Calculated properties

PBE run on CoFe (Cmmm) (remark: doubtful: it includes the strain energy of another functional's geometry) finished: energy relative to the CuPt-type phase = -78.70 meV atom⁻¹